α-quartz SiO2(10-10) with a vicinal silanol density of 7.6 nm⁻², etch step (*O)2Si(OH)2 + H2O(g) + H2O(g) → (*O)Si(OH)3 + *OH + H2O(g) (H2O breaking the Si-O back bond, with a second H2O as the proton's relay; once the site has reacted with 1 H2O), 1.31 nm² cell | RPBE//r2SCAN+rVV10 (remark: not checked against measurements) | total adsorption energy of the two co-adsorbed reactants (negative for exothermic adsorption) -0.59 eV | net energy change from isolated reactants to isolated products 0.57 eV | ΔEr for the most favorable site identified (isolated reactants → isolated products) 0.09 eV | E(adsorbed products) − E(separated reactants) 0.55 eV